DFT results

According to r²SCAN, Sr$_{2}$Mg$_{2}$Cu$_{3}$Zn$_{12}$ (R$\bar{3}$m, no. 166) has a shear elastic modulus of 43 GPa and a Young's modulus E of 108 GPa.
At the AMSET without the carriers' screening of phonons (r2SCAN's bands fitted to HSE06's, with spin-orbit coupling) level, Cu$_{3}$Au$_{3}$Ta$_{2}$Se$_{8}$ (R3m, no. 160) shows a p-type carrier mobility at 600 K computed with AMSET of 5 cm² V⁻¹ s⁻¹, a (S²σ)_max for hole doping (AMSET, T = 600 K) of 7.6 μW/(cm K²), an AMSET thermopower at 600 K for 10¹⁹ cm⁻³ hole doping of 536 μV K⁻¹, a p-type zT_max at 600 K for an assumed κ$_{lat}$ of 0.39, a hole drift mobility along the second-best axis at T = 600 K from AMSET of 6 cm² V⁻¹ s⁻¹ and an inverse hole lifetime due to polar phonons in the impurity-free crystal at 600 K of 127.6 per ps.
According to r²SCAN, SrZn$_{2}$N$_{2}$(10$\bar{1}$1) (P$\bar{3}$m1, no. 164) has a surface formation energy of 0.94 J/m2.
According to DD-r2SCANH with spin-orbit coupling, PoO(SeO3) (Pmc21) has an E$_{g}$^dir − E$_{g}$ (DD-r2SCANH) of 0.19 eV.
According to r2SCAN+U, Ca$_{4}$FeO$_{5}$ (C2/m, no. 12) has a mass density of 3.79 g/cm³ and a formation energy with respect to competing phases of 38 meV atom⁻¹.
According to r²SCAN, HfZrAu$_{6}$(201) (Pmm2, no. 25) has a surface formation energy of 1.23 J/m2.
At the r²SCAN level, MgTiN$_{2}$ (I$\bar{4}$2d, no. 122) shows a net magnetic moment μ of 0.00 μ_B/atom.
At the r²SCAN level, Zr$_{5}$ReOs$_{4}$ (R$\bar{3}$m, no. 166) shows a r2SCAN resistivity of a square wire of width 8 nm at 300 K of 22.6 μΩ-cm.